TiVO4 (Pmn21), on the lattice of TiMnO4 by HSE06 => largest atomic spin magnetic moment 0.800 μ_B
Mo1 Re1 S7 Se1 V2, atomically thin sheet by r2SCAN => largest atomic spin magnetic moment 0.678 μ_B
lithium vanadium oxide (Li2VO2) (C2/m, monoclinic) by rSCAN => largest atomic spin magnetic moment 2.489 μ_B
calcium vanadium bismuth oxide (Ca5V2BiO10) (P1, triclinic) by PBE+U => largest atomic spin magnetic moment 1.800 μ_B